First-principles data

orthorhombic Pu3O8 (space group Cmcm, No. 63) / r2SCAN meta-GGA / shortest Pu–O bond length 1.85 Å
hexagonal MgRh6Ge3P (space group P-6m2, No. 187) / r2SCAN meta-GGA / formation enthalpy -0.64 eV per atom
orthorhombic Sr3LaV2O8 (space group Amm2, No. 38) / r2SCAN+U / stiffness matrix element C44 75.8 GPa / stiffness matrix element C55 73.9 GPa / stiffness matrix element C66 85.8 GPa
tetragonal V4SiAs2 (space group I4/mcm, No. 140) / r2SCAN meta-GGA / magnetization M 0.00 μB per atom